First-principles data

When Co at an interstitial site in wurtzite GaN (P6_3mc, hexagonal) (charge +2, spin 3/2, about C3v symmetry, nucleus: Ga with 4 N at 1.90 to 2.02 Å and 1 Co at 2.58 Å, 2.58 Å from the atom with the most spin, mean of 3 alike) is calculated with r²SCAN on HSE06 geometries (remark: the sign means little, as η is near 1), the quadrupole coupling eQVzz/h of ⁶⁹Ga is -26.6 MHz.